formula; functional; minimum bond length from adsorbed-species aluminum to surface molybdenum [Å]; minimum bond length from adsorbed-species carbon to surface molybdenum [Å]; minimum bond length from adsorbed-species fluorine to surface molybdenum [Å]; Al–C bond distance in the adsorbate [Å]; C–H bond distance in the adsorbate [Å]; Al–F bond distance in the adsorbate [Å]
Al(CH3)F2 adsorbed on Mo(111); rev-vdW-DF2; 2.69; 2.29; 2.22; 2.14; 1.11; 1.79